Calculated properties

Within PBE, Ba3In2O5Cl2 (I4/mmm) is found to have a mass density of 5.62 g/cc, an energy above the convex hull of competing phases of 7 meV/atom and a cohesion energy of 4.61 eV per atom.
LiMn3O6 (Cm) was studied in r2SCAN+U, where its mass density equals 4.61 g/cc and its energy above the convex hull of competing phases equals 12 meV/atom.
Within r2SCAN, LiLaSiH (P4/nmm, No. 129) is found to have a mass density of 4.13 g/cc, an energy above the convex hull of competing phases of 131 meV/atom, a cohesion energy of 3.66 eV per atom and a density of states at the Fermi level of 0.42 per eV per atom.
Cs2CoSiO4 (Cmc21, No. 36) was studied in PBE, where its mass density equals 4.48 g/cc, its energy above the convex hull of competing phases equals 48 meV/atom and its cohesion energy equals 4.82 eV per atom.
Within PBE, SrLu2PtO6 (P21) is found to have a mass density of 9.24 g/cc, an energy above the convex hull of competing phases of 63 meV/atom and a cohesion energy of 5.89 eV per atom.
Cs3As2Br3F6 (P321, No. 150) was studied in r2SCAN+rVV10, where its mass density equals 3.29 g/cc, its energy above the convex hull of competing phases equals 82 meV/atom and its cohesion energy equals 3.45 eV per atom.
Within r2SCAN, NaAuCO3 (C2/c) is found to have a mass density of 5.71 g/cc and a cohesion energy of 4.71 eV per atom.
Within r2SCAN+rVV10, MgV3O6 (R3, No. 146) is found to have a mass density of 4.63 g/cc, a cohesion energy of 6.14 eV per atom and a density of states at the Fermi level of 0.601 per eV per atom.